compound & symmetry & theory & remark & formation energy referenced to the Pnnm phases of CuS$_2$ and CuSe$_2$ [meV per atom] \\
\hline
CuSeS & Pmn2$_1$ & r2SCAN meta-GGA & doubtful: it includes the strain energy of another functional's geometry & 15.01 \\